Calculated properties

At the r2SCAN meta-GGA level, Li diffusion via vacancies in lithium bromide (LiBr) (rock-salt, -1 charge state) shows a migration barrier (one hop, over the shortest distance, 3.87 Å) of 0.37 eV.